Computed values

[PBEsol] tetragonal Pt4SeS3 (space group I-42m): arithmetic mean of the Voigt and Reuss shear moduli = 30.36 GPa, modulus of elasticity (Hill average) = 84.96 GPa, highest Γ-point phonon frequency of the simulation cell = 445.2 cm-1, ΔE_mix vs. P42/mmc PtS and P42/mmc PtSe = 16.24 meV atom⁻¹, ν_H = 0.399
[r²SCAN] AlB3P4 (space group Cm): arithmetic mean of the Voigt and Reuss shear moduli = 109.0 GPa, modulus of elasticity (Hill average) = 257.5 GPa, highest Γ-point phonon frequency of the simulation cell = 732.7 cm-1, ΔE_mix vs. P63mc BP and P63mc AlP = 258.2 meV atom⁻¹, ν_H = 0.181, Vickers hardness H_V from an empirical formula = 16.46 GPa
[PET-OMAD-S (machine-learned potential)] tetragonal intermetallic SrYZn (space group I4/mmm): arithmetic mean of the Voigt and Reuss shear moduli = 14.33 GPa, modulus of elasticity (Hill average) = 37.15 GPa, elastic stiffness c11 = 46.84 GPa, elastic stiffness c12 = 22.36 GPa, elastic stiffness c13 = 20.95 GPa, elastic stiffness c33 = 51.33 GPa
[PET-MAD-S 1.6 (machine-learned potential)] TiPtCu4 (space group F-43m): arithmetic mean of the Voigt and Reuss shear moduli = 72.83 GPa, modulus of elasticity (Hill average) = 189.6 GPa, elastic stiffness c11 = 255.0 GPa, elastic stiffness c12 = 111.2 GPa, elastic stiffness c44 = 73.46 GPa, ν_H = 0.301
[LDA] CaTa2O6 (space group P4/mmm): arithmetic mean of the Voigt and Reuss shear moduli = 97.25 GPa, modulus of elasticity (Hill average) = 254.8 GPa, elastic stiffness c11 = 469.4 GPa, elastic stiffness c12 = 59.84 GPa, elastic stiffness c13 = 113.6 GPa
[PBEsol] SrSiSO6 (space group P312): arithmetic mean of the Voigt and Reuss shear moduli = 79.15 GPa, modulus of elasticity (Hill average) = 200.4 GPa, elastic stiffness c11 = 343.5 GPa, elastic stiffness c12 = 110.7 GPa, elastic stiffness c13 = 59.81 GPa
[MACE-MPA-0 (machine-learned potential)] LaPtGe2Si (space group I4mm): arithmetic mean of the Voigt and Reuss shear moduli = 44.56 GPa, modulus of elasticity (Hill average) = 116.8 GPa, elastic stiffness c11 = 154.7 GPa, elastic stiffness c12 = 68.70 GPa, elastic stiffness c13 = 77.91 GPa, elastic stiffness c33 = 169.8 GPa
[PET-OMAD-S (machine-learned potential)] orthorhombic ZrSn2SiO8 (space group Cmm2): arithmetic mean of the Voigt and Reuss shear moduli = 102.0 GPa, modulus of elasticity (Hill average) = 263.4 GPa, ν_H = 0.291, longitudinal wave velocity of the polycrystalline aggregate = 7.586 km/s, transverse sound velocity v_t of the polycrystalline aggregate = 4.117 km/s, θ_D from elastic constants = 612.2 K